Simulation summary

formula, symmetry, system, theory, total spin magnetic moment of the cell [μB], maximum atom-resolved spin moment [μB]
TiSi₂O₆, "C2, No. 5", "Er incorporated on the Ti sublattice (ErTi), 1 in 4", r2SCAN+D3(BJ)-ATM, 4, 3.215